## 4H-carborundum, native silicon interstitial, in its lowest form at each charge
HSE06 results
remark: not checked against measurements
change in defect formation energy at -1.5% volumetric strain under hydrostatic deformation, charge state 0: 333 meV
change in defect formation energy at +1.5% volumetric strain under hydrostatic deformation, charge state 0: -324 meV
ΔE_form (-2% biaxial strain, (001) plane, q = 0): 480 meV
ΔE_form (+2% biaxial strain, (001) plane, q = 0): -505 meV
change in defect formation energy at -1% strain under uniaxial stress along [100] for charge state 0, most favorable orientation: 14 meV
change in defect formation energy at +1% strain under uniaxial stress along [100] for charge state 0, most favorable orientation: -136 meV

## Lu-doped wurtzite Al0.67Sc0.33N with Lu on 2.08% of cation sites, stress-free, one quasi-random Al31Sc16LuN48 cell
LDA results
piezoelectrically stiffened longitudinal sound velocity along the c axis: 8.23 km/s

## aqueous conversion of [In(H3SiO4)(OH)(H2O)4]⁺ (octahedral, singlet, ligand bound by 1 O, protonated at O ×3) to [In(H3SiO4)(OH)(H2O)5]⁺ (pentagonal bipyramidal, singlet, ligand bound by 1 O, protonated at O ×3), balanced by liquid water; ligand, in any protonation state: silicate
LC-ωPBE-D3(BJ)/SMD//B3LYP-D4 with no outer waters results
remark: not checked against measurements
standard Gibbs energy change at 25 °C: 23.1 kJ/mol

## clean (100) surface of NiO, etch step *Ni + *OH + HCl(g) → *Ni-Cl + H2O(g) (HCl turning OH into H2O; once the site has reacted with 1 HCl), 1.38 nm² cell
transition-state theory on HSE06-D3(BJ)//r2SCAN+rVV10 results
remark: not checked against measurements; a barrierless path may exist; no Hubbard U
log10 of the pseudo-first-order rate constant in s⁻¹ per free site, from the gas at 1 Torr and 25 °C: 0.8
log10 of the pseudo-first-order rate constant in s⁻¹ per free site, from the gas at 1 Torr and 250 °C: 1.7
log10 of the pseudo-first-order rate constant in s⁻¹ per free site, from the gas at 1 Torr and 600 °C: 2.3
log10 k (k in s⁻¹) at 25 °C, starting from the adsorbed state: 1.3
log10 k (k in s⁻¹) at 250 °C, starting from the adsorbed state: 6.2
log10 k (k in s⁻¹) at 600 °C, starting from the adsorbed state: 8.9

## elemental ruthenium (P63/mmc), interstitial O-O pair, 96-site supercell, 1.95 Å apart, sharing 3 host neighbours, each O beside 4 Ru
r2SCAN results
remark: not checked against measurements; the interaction reaches far, so further shells and periodic images may matter
binding energy (positive for attraction): -2.186 eV

## non-crystalline In–Ga–Zn oxide with [In]:[Ga]:[Zn] = 1:1:4, O atom (neighbours Ga at 1.84 Å (which has 3 O), Ga at 1.86 Å (4 O), Zn at 2.03 Å (4 O); 2.85 Å from the defect) at an O vacancy (charge +1; the missing O was bonded to 2 Ga and 2 Zn; nearest metals Ga at 1.8 Å, Ga at 1.9 Å, Zn at 2.5 Å, Zn at 2.7 Å and Zn at 3.3 Å)
HSE06 on r2SCAN geometries results
remark: a learned potential made the glass; it may ionize in a larger cell; this form is never the stable one in HSE06
local s spin magnetization inside the PAW sphere: 0.006 electrons
p-electron spin moment of the atom within its PAW sphere: 0.037 electrons

## amorphous HfO2 surface bearing 6.7 OH groups per nm², reaction C6H6N* + H* → aniline at a full inhibitor layer of aniline (bound by aniline + OH* → C6H6N* + H2O; 4.2 per nm²), 1.19 nm² cell
transition-state theory on HSE06-D3(BJ)//r2SCAN+rVV10 results
remark: r2SCAN+rVV10 missed its lab check on layers' densities and losses; a higher saddle may lie on the way; an unconfirmed saddle; one patch of a glass that a learned potential made; with estimated vibrations
Arrhenius E_a,fwd at 250 °C: 0.71 eV
log10 of the forward rate coefficient in s⁻¹ at 250 °C: 6.6
log k_b (base 10, backward reaction, s⁻¹) at 250 °C: 3.1

## hydroxylated α-cristobalite SiO2(101) (single silanols, 4.9 OH/nm²), surface O atom (bonded to H and Si, and to Hf of the adsorbate; 0.2 Å below the adsorbate-free surface's top heavy atom) beside the adsorbed product of the step B-O-H* + Hf(NMe2)4 → B-O-Hf(NMe2)3* + HNMe2 (earlier: BCl3 binds at O-H and loses Cl as HCl, then H2O replaces the grafted group's Cl with OH, releasing HCl (twice)), coverage 0.61 per nm²
HSE06 ΔSCF on r2SCAN+rVV10 geometries results
remark: its lab check passed, but had no case like this; the product may have lower forms
O 1s XPS peak position on a binding-energy scale zeroed at the adsorbate-free surface's vacuum level and calibrated with one measured line: 538.68 eV
binding energy offset of the oxygen 1s photoemission peak from the substrate's own peak: 0.72 eV

## CO2 adsorbed on Si-terminated tetragonal MoSi2(112) precovered with 12.1 O per nm², 1.24 nm² cell
r2SCAN+rVV10//rev-vdW-DF2 results
remark: the same calculation in rev-vdW-DF2 missed its lab check on clean surfaces; the surface itself rearranges; the layer has a lower arrangement that the search missed; may include a further rebuilding of the surface
binding energy to the surface (negative if bound): -0.37 eV

## wurtzite Al0.75Sc0.25N with Mg on 4.17% of the cation sites and Zr on 4.17% of the cation sites, stress-free, one quasi-random Al32Sc12Zr2Mg2N48 cell, single domain
HSE06 results
remark: the same calculation in r2SCAN+rVV10 missed its lab check
piezoelectric modulus d33: 19.2 pm/V
piezoelectric modulus d31: -7.0 pm/V
piezoelectric modulus d15: -2.7 pm/V
film piezoelectric modulus d33,f under substrate clamping, along c: 10.95 pm/V

## CH3F on mono-H-terminated Si(100)-(2×1), both dimer atoms carrying one H each, coverage 0.85 per nm², intact
r2SCAN+rVV10 results
q_ads (Bader, net): -0.03 e
change in vacuum level on adsorption: -0.44 eV

## gaseous GaMe(nPr)⁺, singlet, cation of: methyl(propyl)gallium
ωB97X-D3(BJ) results
shortest distance from the central gallium atom to a ligand carbon atom: 1.910 angstrom
longest center-to-ligand Ga–C distance: 1.925 angstrom
θ_C-Ga-C: 180 degrees

## BaPtAs2 (Cmcm), r2SCAN structure, axes c < a < b
PBEsol + Boltzmann transport with a constant mean free path results
remark: not checked against measurements
three-axis average of the transverse orbital MR at a field-mean free path product of 100 T nm: 2.3 %
three-axis average of the transverse orbital MR at a field-mean free path product of 1000 T nm: 58 %
orbital contribution to the longitudinal magnetoresistance at Bλ = 100 T nm, averaged over x, y and z: 1.3 %
orbital contribution to the longitudinal magnetoresistance at Bλ = 1000 T nm, averaged over x, y and z: 27 %

## protonolysis reaction ZnCl2(g) + H2O2(g) → Zn(OOH)Cl(g) + HCl(g)
ωB97M-V//ωB97X-D3(BJ) results
enthalpy change of the reaction at 298 K: 89.8 kJ/mol
Gibbs free energy change for the reaction at 100 °C and 1 bar: 85.3 kJ/mol
Gibbs free energy change for the reaction at 200 °C and 1 bar: 84.0 kJ/mol
Gibbs free energy change for the reaction at 300 °C and 1 bar: 82.6 kJ/mol
Gibbs free energy change for the reaction at 400 °C and 1 bar: 81.1 kJ/mol

## wurtzite Al0.67Sc0.33N carrying Ti on the cation sublattice at 4.17% site occupancy and C on the anion sublattice at 4.17% site occupancy, stress-free, one quasi-random Al30Sc16Ti2C2N46 cell, lowest unconstrained path found for polarization reversal in 48 formula units
r2SCAN results
remark: not checked against measurements
energy barrier to polarisation reversal, ΔE_b: 77.8 meV per formula unit

## the reaction CH3C(C)CH* → CH3CCH* + C* on Al/Sc-terminated Al3Sc(111)
harmonic transition-state theory on optB88-vdW//rev-vdW-DF2 results
remark: the same calculation in rev-vdW-DF2 missed its lab check on barriers; an adsorbed atom has sunk below the surface
common logarithm of the rate constant of the back reaction in s⁻¹ per site, at 300 °C and unit coverages: -0.3